r²SCAN on HSE06 geometries predicts that Y on Al's site next to a vacancy of N in wurtzite AlN in P63mc (charge 0, spin 1/2, about Cs symmetry, nucleus: N with 4 Al at 1.87 to 1.90 Å, 3.68 Å from the atom with the most spin, mean of 2 alike) (remark: in a test radical the isotropic part was over 25% off the all-electron value) has an isotropic ¹⁴N hyperfine coupling a of 18.6 MHz and an axial ¹⁴N hyperfine coupling b (A∥ = a + 2b) of 2.01 MHz. PBEsol on HSE06 geometries predicts that a substitutional Zn impurity at the B site in zinc-blende boron nitride (charge 0, spin 1/2, about C3v symmetry, nucleus: N with 4 B at 1.55 to 1.57 Å, 5.36 Å from the atom with the most spin, mean of 3 alike) has an isotropic ¹⁴N hyperfine coupling a of 1.03 MHz, an axial ¹⁴N hyperfine coupling b (A∥ = a + 2b) of 0.93 MHz, a quadrupole coupling eQVzz/h of ¹⁴N of -0.27 MHz and a net spin on the atom (in its Voronoi cell) of 0.014 electrons. PBEsol on HSE06 geometries predicts that a defect pair of substitutional magnesium on the gallium site and substitutional zinc on the gallium site (Mg(Ga)–Zn(Ga)) in GaN (charge -1, spin 1/2, about C1 symmetry, nucleus: N with 3 Ga at 1.92 to 1.94 Å and 1 Zn at 2.01 Å, 3.15 Å from the atom with the most spin) has an isotropic ¹⁴N hyperfine coupling a of 7.38 MHz, an axial ¹⁴N hyperfine coupling b (A∥ = a + 2b) of 6.05 MHz, a quadrupole coupling eQVzz/h of ¹⁴N of 0.48 MHz and a net spin on the atom (in its Voronoi cell) of 0.122 electrons.